First-principles data

cubic MgO in No. 225, cleavage on the (100) plane, cleavage across an interplanar gap of 2.10 Å, exposing Mg and O atoms on each side by DFT (r2SCAN) => tensile stress across the cleavage plane when rigidly opened by 1.05 Å 10.4 GPa, tensile stress across the cleavage plane when rigidly opened by 1.4 Å 5.94 GPa, tensile stress across the cleavage plane when rigidly opened by 1.9 Å 2.82 GPa, tensile stress across the cleavage plane when rigidly opened by 2.6 Å 0.98 GPa, tensile stress across the cleavage plane when rigidly opened by 3.6 Å 0.19 GPa
cubic ScAl3 in No. 221, cleavage on the (111) plane, L12 structure, cut between atomic planes 2.36 Å apart, with Al and Sc outermost on both sides by DFT (r2SCAN) => tensile stress across the cleavage plane when rigidly opened by 0.15 Å 9.43 GPa, tensile stress across the cleavage plane when rigidly opened by 0.3 Å 15.3 GPa, tensile stress across the cleavage plane when rigidly opened by 0.45 Å 18.2 GPa, tensile stress across the cleavage plane when rigidly opened by 0.6 Å 19.0 GPa, tensile stress across the cleavage plane when rigidly opened by 0.8 Å 18.0 GPa, tensile stress across the cleavage plane when rigidly opened by 1.05 Å 15.1 GPa
hexagonal Co in No. 194, cleavage through a sheet of Sn on Co sites in the (0001) plane, Sn coverage 4.78 atoms nm⁻² or 1 per 4 primitive 1×1 cells, no net cell charge, cleavage through a 1.98 Å interlayer gap by DFT-PBEsol => tensile stress across the cleavage plane when rigidly opened by 0.25 Å 24.5 GPa, tensile stress across the cleavage plane when rigidly opened by 0.45 Å 29.8 GPa, tensile stress across the cleavage plane when rigidly opened by 0.51 Å 30.0 GPa, tensile stress across the cleavage plane when rigidly opened by 0.65 Å 29.0 GPa, tensile stress across the cleavage plane when rigidly opened by 0.9 Å 24.5 GPa, tensile stress across the cleavage plane when rigidly opened by 1.4 Å 14.0 GPa
cubic TiSrO3 in No. 221, cleavage on the (100) plane, cubic perovskite structure, cut between atomic planes 1.95 Å apart, with Sr and O outermost on one side and Ti and O on the other by DFT (r2SCAN) (remark: in r2SCAN the structure is unstable, or nearly so, even before it's strained) => tensile stress across the cleavage plane when rigidly opened by 1.4 Å 8.70 GPa, tensile stress across the cleavage plane when rigidly opened by 1.9 Å 4.40 GPa, tensile stress across the cleavage plane when rigidly opened by 2.6 Å 1.67 GPa, tensile stress across the cleavage plane when rigidly opened by 3.6 Å 0.38 GPa
cubic Cu in No. 225, cleavage through a sheet of Li on Cu sites in the (111) plane, Li coverage 4.52 atoms nm⁻² or 1 per 4 primitive 1×1 cells, no net cell charge, cleavage through a 2.06 Å interlayer gap by DFT (r2SCAN) => tensile stress across the cleavage plane when rigidly opened by 0.25 Å 16.9 GPa, tensile stress across the cleavage plane when rigidly opened by 0.45 Å 20.4 GPa, tensile stress across the cleavage plane when rigidly opened by 0.52 Å 20.6 GPa, tensile stress across the cleavage plane when rigidly opened by 0.65 Å 20.0 GPa, tensile stress across the cleavage plane when rigidly opened by 0.9 Å 17.1 GPa, tensile stress across the cleavage plane when rigidly opened by 1.4 Å 10.3 GPa
Al in Fm-3m, cleavage through a sheet of interstitial F in the (111) plane, 3.63 F per nm² or 1 per 4 primitive cells of the plane, neutral cell, cut between atomic planes 2.30 Å apart by DFT (r2SCAN) => tensile stress across the cleavage plane when rigidly opened by 0.25 Å 4.62 GPa, tensile stress across the cleavage plane when rigidly opened by 0.45 Å 5.44 GPa, tensile stress across the cleavage plane when rigidly opened by 0.5 Å 5.48 GPa, tensile stress across the cleavage plane when rigidly opened by 0.65 Å 5.36 GPa, tensile stress across the cleavage plane when rigidly opened by 0.9 Å 4.97 GPa, tensile stress across the cleavage plane when rigidly opened by 1.4 Å 3.57 GPa
AlN in P63mc, cleavage through a sheet of interstitial H in the (10-10) plane, wurtzite structure, 12.95 H per nm² or 2 per primitive cell of the plane, neutral cell, cut between atomic planes 1.79 Å apart, with Al and N outermost on both sides by DFT (r2SCAN) (remark: the guests' form in the crystal is probably only metastable) => tensile stress across the cleavage plane when rigidly opened by 0.25 Å 29.8 GPa, tensile stress across the cleavage plane when rigidly opened by 0.45 Å 34.6 GPa, tensile stress across the cleavage plane when rigidly opened by 0.65 Å 32.7 GPa, tensile stress across the cleavage plane when rigidly opened by 0.9 Å 26.7 GPa, tensile stress across the cleavage plane when rigidly opened by 1.4 Å 14.4 GPa, tensile stress across the cleavage plane when rigidly opened by 2.2 Å 4.60 GPa
Si3N4 in P63/m, cleavage through a sheet of interstitial H in the (10-10) plane, β-Si3N4-type structure, 4.53 H per nm² or 1 per primitive cell of the plane, neutral cell, cut between atomic planes 1.24 Å apart, with Si outermost on both sides by DFT (r2SCAN) => tensile stress across the cleavage plane when rigidly opened by 0.25 Å 45.9 GPa, tensile stress across the cleavage plane when rigidly opened by 0.4 Å 50.9 GPa, tensile stress across the cleavage plane when rigidly opened by 0.45 Å 50.6 GPa, tensile stress across the cleavage plane when rigidly opened by 0.65 Å 44.8 GPa, tensile stress across the cleavage plane when rigidly opened by 0.9 Å 33.0 GPa, tensile stress across the cleavage plane when rigidly opened by 1.4 Å 13.7 GPa
NiSi in Pnma, cleavage on the (010) plane, MnP-type structure, axes b < a < c, cut between atomic planes 1.67 Å apart, with Ni and Si outermost on both sides by DFT (r2SCAN) => tensile stress across the cleavage plane when rigidly opened by 0.15 Å 16.1 GPa, tensile stress across the cleavage plane when rigidly opened by 0.3 Å 26.0 GPa, tensile stress across the cleavage plane when rigidly opened by 0.45 Å 30.6 GPa, tensile stress across the cleavage plane when rigidly opened by 0.6 Å 31.9 GPa, tensile stress across the cleavage plane when rigidly opened by 0.8 Å 29.1 GPa, tensile stress across the cleavage plane when rigidly opened by 1.05 Å 23.5 GPa
cubic NbC in No. 225, cleavage on the (110) plane, cleavage across an interplanar gap of 1.58 Å, exposing Nb and C atoms on each side by DFT (r2SCAN) (remark: r2SCAN probably overstates the clean faces' magnetism) => tensile stress across the cleavage plane when rigidly opened by 0.15 Å 25.6 GPa, tensile stress across the cleavage plane when rigidly opened by 0.3 Å 40.3 GPa, tensile stress across the cleavage plane when rigidly opened by 0.45 Å 47.0 GPa, tensile stress across the cleavage plane when rigidly opened by 0.6 Å 48.3 GPa, tensile stress across the cleavage plane when rigidly opened by 0.8 Å 44.9 GPa, tensile stress across the cleavage plane when rigidly opened by 1.05 Å 37.2 GPa
cubic ZnS in No. 216, cleavage on the (110) plane, cleavage across an interplanar gap of 1.91 Å, exposing Zn and S atoms on each side by DFT (r2SCAN) => tensile stress across the cleavage plane when rigidly opened by 0.15 Å 7.68 GPa, tensile stress across the cleavage plane when rigidly opened by 0.3 Å 11.7 GPa, tensile stress across the cleavage plane when rigidly opened by 0.45 Å 13.4 GPa, tensile stress across the cleavage plane when rigidly opened by 0.51 Å 13.6 GPa, tensile stress across the cleavage plane when rigidly opened by 0.6 Å 13.4 GPa, tensile stress across the cleavage plane when rigidly opened by 0.8 Å 12.2 GPa
rhombohedral Al2O3 in No. 167, cleavage on the (10-11) plane, corundum phase, O termination on both faces, interlayer spacing 0.44 Å at the cleavage plane by DFT (r2SCAN) => tensile stress across the cleavage plane when rigidly opened by 0.15 Å 32.0 GPa, tensile stress across the cleavage plane when rigidly opened by 0.3 Å 47.8 GPa, tensile stress across the cleavage plane when rigidly opened by 0.45 Å 53.5 GPa, tensile stress across the cleavage plane when rigidly opened by 0.51 Å 53.9 GPa, tensile stress across the cleavage plane when rigidly opened by 0.6 Å 53.2 GPa, tensile stress across the cleavage plane when rigidly opened by 0.8 Å 47.9 GPa
GaAs in F-43m, cleavage on the (110) plane, cut between atomic planes 2.00 Å apart, with Ga and As outermost on both sides by DFT (r2SCAN) => tensile stress across the cleavage plane when rigidly opened by 0.15 Å 8.20 GPa, tensile stress across the cleavage plane when rigidly opened by 0.3 Å 13.2 GPa, tensile stress across the cleavage plane when rigidly opened by 0.45 Å 15.6 GPa, tensile stress across the cleavage plane when rigidly opened by 0.6 Å 16.5 GPa, tensile stress across the cleavage plane when rigidly opened by 0.67 Å 16.5 GPa, tensile stress across the cleavage plane when rigidly opened by 0.8 Å 16.3 GPa
TiN in Fm-3m, cleavage on the (110) plane, cut between atomic planes 1.50 Å apart, with Ti and N outermost on both sides by DFT (r2SCAN) (remark: r2SCAN probably overstates the clean faces' magnetism) => tensile stress across the cleavage plane when rigidly opened by 0.15 Å 26.5 GPa, tensile stress across the cleavage plane when rigidly opened by 0.3 Å 40.7 GPa, tensile stress across the cleavage plane when rigidly opened by 0.45 Å 46.3 GPa, tensile stress across the cleavage plane when rigidly opened by 0.54 Å 47.1 GPa, tensile stress across the cleavage plane when rigidly opened by 0.6 Å 46.8 GPa, tensile stress across the cleavage plane when rigidly opened by 0.8 Å 42.8 GPa
cubic NaCl in No. 225, cleavage on the (211) plane, cleavage across an interplanar gap of 1.14 Å, exposing Na and Cl atoms on each side by DFT (r2SCAN) => tensile stress across the cleavage plane when rigidly opened by 0.15 Å 2.48 GPa, tensile stress across the cleavage plane when rigidly opened by 0.3 Å 4.34 GPa, tensile stress across the cleavage plane when rigidly opened by 0.45 Å 5.29 GPa, tensile stress across the cleavage plane when rigidly opened by 0.6 Å 5.88 GPa, tensile stress across the cleavage plane when rigidly opened by 0.8 Å 6.20 GPa, tensile stress across the cleavage plane when rigidly opened by 0.85 Å 6.16 GPa
cubic AlRh in No. 221, cleavage on the (110) plane, cleavage across an interplanar gap of 2.10 Å, exposing Rh and Al atoms on each side by DFT (r2SCAN) => tensile stress across the cleavage plane when rigidly opened by 0.15 Å 17.9 GPa, tensile stress across the cleavage plane when rigidly opened by 0.3 Å 27.2 GPa, tensile stress across the cleavage plane when rigidly opened by 0.45 Å 30.6 GPa, tensile stress across the cleavage plane when rigidly opened by 0.5 Å 30.8 GPa, tensile stress across the cleavage plane when rigidly opened by 0.6 Å 30.2 GPa, tensile stress across the cleavage plane when rigidly opened by 0.8 Å 26.7 GPa
cubic Pt in No. 225, cleavage on the (100) plane, cut across the 1.97 Å interlayer gap by DFT (r2SCAN) (remark: a lower, probably false magnetic state was set aside) => tensile stress across the cleavage plane when rigidly opened by 0.15 Å 16.7 GPa, tensile stress across the cleavage plane when rigidly opened by 0.3 Å 25.8 GPa, tensile stress across the cleavage plane when rigidly opened by 0.45 Å 29.5 GPa, tensile stress across the cleavage plane when rigidly opened by 0.54 Å 30.0 GPa, tensile stress across the cleavage plane when rigidly opened by 0.6 Å 29.8 GPa, tensile stress across the cleavage plane when rigidly opened by 0.8 Å 27.3 GPa
hexagonal Ru in No. 194, cleavage through a sheet of Cu on Ru sites in the (0001) plane, Cu coverage 3.95 atoms nm⁻² or 1 per 4 primitive 1×1 cells, no net cell charge, cleavage through a 2.13 Å interlayer gap by DFT (r2SCAN) => tensile stress across the cleavage plane when rigidly opened by 2.2 Å 6.86 GPa
cubic Ag in No. 225, cleavage through a sheet of Cu on Ag sites in the (111) plane, Cu coverage 3.42 atoms nm⁻² or 1 per 4 primitive 1×1 cells, no net cell charge, cleavage through a 2.37 Å interlayer gap by DFT (r2SCAN) => tensile stress across the cleavage plane when rigidly opened by 0.25 Å 10.7 GPa, tensile stress across the cleavage plane when rigidly opened by 0.45 Å 13.0 GPa, tensile stress across the cleavage plane when rigidly opened by 0.51 Å 13.1 GPa, tensile stress across the cleavage plane when rigidly opened by 0.65 Å 12.7 GPa, tensile stress across the cleavage plane when rigidly opened by 0.9 Å 11.0 GPa, tensile stress across the cleavage plane when rigidly opened by 1.4 Å 6.98 GPa
HfO2 in P21/c, cleavage on the (010) plane, baddeleyite structure, axes a < b < c, β = 100°, cut between atomic planes 0.08 Å apart, with O outermost on both sides by DFT (r2SCAN) => tensile stress across the cleavage plane when rigidly opened by 0.15 Å 25.5 GPa, tensile stress across the cleavage plane when rigidly opened by 0.3 Å 39.9 GPa, tensile stress across the cleavage plane when rigidly opened by 0.45 Å 46.1 GPa, tensile stress across the cleavage plane when rigidly opened by 0.55 Å 47.0 GPa, tensile stress across the cleavage plane when rigidly opened by 0.6 Å 46.8 GPa, tensile stress across the cleavage plane when rigidly opened by 0.8 Å 42.6 GPa
cubic AlRu in No. 221, cleavage on the (100) plane, cleavage between adjacent Ru and Al planes spaced 1.49 Å apart by DFT (r2SCAN) (remark: r2SCAN probably overstates the clean faces' magnetism) => tensile stress across the cleavage plane when rigidly opened by 1.05 Å 31.3 GPa, tensile stress across the cleavage plane when rigidly opened by 1.4 Å 22.8 GPa, tensile stress across the cleavage plane when rigidly opened by 1.9 Å 13.6 GPa, tensile stress across the cleavage plane when rigidly opened by 2.6 Å 6.17 GPa, tensile stress across the cleavage plane when rigidly opened by 3.6 Å 2.02 GPa
cubic Al2MgO4 in No. 227, cleavage on the (311) plane, spinel structure, a cut that shares one atomic plane's atoms between the two sides, with O outermost on both sides by DFT (r2SCAN) (remark: this cut was chosen for its relaxed work, and a flat one may break fewer bonds) => tensile stress across the cleavage plane when rigidly opened by 0.15 Å 23.8 GPa, tensile stress across the cleavage plane when rigidly opened by 0.3 Å 34.9 GPa, tensile stress across the cleavage plane when rigidly opened by 0.45 Å 38.7 GPa, tensile stress across the cleavage plane when rigidly opened by 0.51 Å 39.0 GPa, tensile stress across the cleavage plane when rigidly opened by 0.6 Å 38.5 GPa, tensile stress across the cleavage plane when rigidly opened by 0.8 Å 34.9 GPa
tetragonal In in No. 139, cleavage on the (100) plane, body-centred tetragonal structure, cut between atomic planes 1.61 Å apart by DFT (r2SCAN) (remark: in r2SCAN the structure is unstable, or nearly so, even before it's strained) => tensile stress across the cleavage plane when rigidly opened by 0.15 Å 2.20 GPa, tensile stress across the cleavage plane when rigidly opened by 0.3 Å 3.33 GPa, tensile stress across the cleavage plane when rigidly opened by 0.45 Å 3.84 GPa, tensile stress across the cleavage plane when rigidly opened by 0.56 Å 3.94 GPa, tensile stress across the cleavage plane when rigidly opened by 0.6 Å 3.92 GPa, tensile stress across the cleavage plane when rigidly opened by 0.8 Å 3.82 GPa
cubic Si in No. 227, cleavage through a sheet of interstitial Li in the (111) plane, Li coverage 1.95 atoms nm⁻² or 1 per 4 primitive 1×1 cells, no net cell charge, cleavage through a 2.36 Å interlayer gap by DFT (r2SCAN) => tensile stress across the cleavage plane when rigidly opened by 0.25 Å 14.8 GPa, tensile stress across the cleavage plane when rigidly opened by 0.45 Å 17.8 GPa, tensile stress across the cleavage plane when rigidly opened by 0.52 Å 18.0 GPa, tensile stress across the cleavage plane when rigidly opened by 0.65 Å 17.7 GPa, tensile stress across the cleavage plane when rigidly opened by 0.9 Å 16.1 GPa, tensile stress across the cleavage plane when rigidly opened by 1.4 Å 11.9 GPa